DFT results

PBEsol on HSE06 geometries gives a Si dangling bond (backed by three Si, a centre of the Pb family) (charge +1; 1.3 Å into the Si from the interface; nearest its centre are Si at 0.0 Å, Si at 2.3 Å and Si at 2.3 Å) in a stack of nitrided SiO2/Si(110) (remark: atoms' shifts narrowly missed their lab check; one small model of the interface) an initial-state Si 2p binding-energy shift caused by the defect (one atom 4.2 Å from the defect's centre) of 0.30 eV.